Computed values

crystal; symmetry; case; theory; remark; result; experimental value
karrooite (MgTi₂O₅); Cmcm, #63; -; r2SCAN; -; "lattice thermal conductivity along the a axis at 300 K from the Boltzmann transport equation with r2SCAN 10.82 W/m-K; b-axis lattice thermal conductivity at 300 K from the Boltzmann transport equation with r2SCAN 9.22 W/m-K; c-axis phonon thermal conductivity κ_ph at T = 300 K (Boltzmann transport equation, r²SCAN meta-GGA) 9.61 W/m-K; thermal-conductivity-weighted median phonon mean free path at 300 K from r2SCAN BTE calculations 67.7 nm; mean κ_lat at 300 K with no phonon–isotope scattering (r2SCAN phonon BTE) 9.92 W/m-K; fractional four-phonon contribution to the inverse lifetime of heat-carrying phonons at 300 K from Boltzmann transport theory at the r2SCAN level 7.6 %"; -
(221̄) clinopyroxene MgGeO₃ surface; C2/c, #15; -; r2SCAN; -; specific surface energy 1.17 J/m²; -
Sr₃Sc₄O₉; R3, #146; -; HSE06; -; "calculated direct band gap 5.17 eV; mass per unit volume 4.46 g/cm³; E_hull (compound itself excluded from the hull) 37 meV per atom"; -
MgInBr₃; Pnma, #62; -; HSE06, with r2SCAN's spin-orbit correction; -; calculated absorber energy bandgap (E_g) in the photodiode 2.30 eV; -
PbMg₂O₄; Imma, #74; -; r2SCAN; -; "shear modulus 64 GPa; Young's modulus 164 GPa"; -
Tl₂SnTeSe₄; I4/mcm, #140; -; r2SCAN+rVV10; -; formation energy from the elements -0.37 eV per atom; -
NaAs; P2₁2₁2₁, #19; -; r2SCAN; -; formation energy from the elements -0.51 eV per atom; formation enthalpy -96.2 kJ/mol, or -0.499 eV/atom (single crystal, 298.15 K)
CdFe2O4; Fd-3m; temperature: 300; Boltzmann equation in PET-OMat, on a structure that the potential relaxed and DFT didn't; -; "direction-averaged lattice thermal conductivity at 300 K from the phonon BTE with a machine-learning interatomic potential 9.48 W/m-K; largest eigenvalue of the κ_l tensor at 300 K (MLIP + BTE) 9.48 W/m-K; Boltzmann-transport lattice thermal conductivity κ_l along the poorest-conducting direction at 300 K from a machine-learned force field 9.48 W/m-K; κ_L anisotropy (max/min) at 300 K from the phonon BTE with an ML potential 1.00; average lattice thermal conductivity without isotope scattering at 300 K from the Boltzmann transport equation with a machine-learned interatomic potential 9.58 W/m-K; average phonon linewidth as a percentage of frequency at 300 K from a BTE calculation with a machine learning potential (MLP) 2.30 %"; -
CaSnO3; R-3; -; AMSET (on r2SCAN's bands); -; "electron drift mobility in the photodiode 116.4 cm² V⁻¹ s⁻¹; mobility μ_p of holes in the photodiode material 4.6 cm² V⁻¹ s⁻¹"; -
L10 FePd; P4/mmm; -; r2SCAN+DMFT at 600 K with a fixed double counting, paramagnetic, from the conductivity under 0.5 eV; -; DMFT plasma energy from the partial conductivity sum rule with a cutoff of 0.5 eV 4.60 eV; -
Ga2Al4O9; C2/m; -; r2SCANh; -; "high-frequency dielectric constant ε_∞ 3.12; lowest optical phonon frequency ω_opt(Γ) 136 cm^-1; highest zone-centre vibrational frequency including the LO shift 904 cm^-1"; -
AcSeBr; P2₁/c, #14; -; HSE06; -; calculated direct band gap 3.89 eV; -
Bi3InTe6; R3m; -; AMSET without the carriers' screening of phonons (r2SCAN's bands fitted to HSE06's, with spin-orbit coupling); -; "n-type Seebeck coefficient S (10¹⁹ cm⁻³, 600 K, AMSET) -155 μV/K; Fröhlich scattering rate for electrons in the pristine material at 600 K 74.6 per ps"; -
Be4Te3Se; P-43m; -; r2SCAN+rVV10; -; "mass per unit volume 4.91 g/cm³; E_hull (compound itself excluded from the hull) 29 meV per atom; cohesive energy of the solid 3.77 eV per atom"; -
La₂Pd₄Si₃P; P4mm, #99; -; r2SCAN; -; magnetic moment per atom 0.00 μB per atom; -
Sr₂La₂O₅; C2/c, #15; temperature: 300; r2SCAN; -; "lattice thermal conductivity along the most conductive direction at 300 K (BTE, r2SCAN) 4.77 W/m-K; mean κ_lat at 300 K with no phonon–isotope scattering (r2SCAN phonon BTE) 3.04 W/m-K; fractional four-phonon contribution to the inverse lifetime of heat-carrying phonons at 300 K from Boltzmann transport theory at the r2SCAN level 10.6 %; thermal-conductivity-weighted median phonon mean free path at 300 K from r2SCAN BTE calculations 8.8 nm; lattice thermal conductivity along the a axis at 300 K from the Boltzmann transport equation with r2SCAN 4.77 W/m-K; b-axis lattice thermal conductivity at 300 K from the Boltzmann transport equation with r2SCAN 2.48 W/m-K"; -
Nb₃WSe₈; Pm, #6; -; optB86b-vdW; -; "mass per unit volume 7.07 g/cm³; E_hull (compound itself excluded from the hull) 9 meV per atom; total DOS at the Fermi energy 0.71 per eV per atom"; -
ZnBeTe₂; P4̄m2, #115; -; HSEsol; without LO-TO splitting; highest-frequency Γ mode without LO–TO splitting 482 cm^-1; -
CdSnSbP; Cc, #9; -; HSEsol; -; formation energy from the elements -0.08 eV per atom; -
Cu₂SiSeS₂; Imm2, #44; -; DD-r2SCANH with spin-orbit coupling; -; calculated VBM–CBM gap 1.23 eV; -
alpha-GeTe; -; gap: own, wavelength: 248, period: 100, width: 30, height: 150; r2SCAN+D4, with independent particles; -; "thin-film refractive index (n) at λ = 248 nm 1.13; film extinction coefficient at 248 nm 2.26"; -
Ag₂HgSiTe₄; I4̄, #82; -; r2SCAN+rVV10; -; "lattice thermal conductivity along the a axis at 300 K from the Boltzmann transport equation with r2SCAN 0.38 W/m-K; b-axis lattice thermal conductivity at 300 K from the Boltzmann transport equation with r2SCAN 0.38 W/m-K; c-axis phonon thermal conductivity κ_ph at T = 300 K (Boltzmann transport equation, r²SCAN meta-GGA) 0.32 W/m-K; thermal-conductivity-weighted median phonon mean free path at 300 K from r2SCAN BTE calculations 4.3 nm; mean κ_lat at 300 K with no phonon–isotope scattering (r2SCAN phonon BTE) 0.36 W/m-K; fractional four-phonon contribution to the inverse lifetime of heat-carrying phonons at 300 K from Boltzmann transport theory at the r2SCAN level 39.1 %"; -
Y₁₂Co₆Bi; Im3̄, #204; -; r2SCAN; -; "principal plasma energy ratio ħω_p,mid/ħω_p,max 1; solar-weighted absorptance of a planar surface 47 %; visible light transmittance of a film 10 nm thick 22 %; plasmonic FOM (−Re ε/Im ε) at 633 nm 0.00; R at 633 nm 50 %; reflectivity difference ΔR between polarisations at λ = 633 nm 0 points"; -
orthorhombic perovskite ScAlO₃; -; -; r2SCAN0, of the electrons alone, at long wavelengths; -; "n_max − n_min 0.044; refractive index (RI) 1.926"; -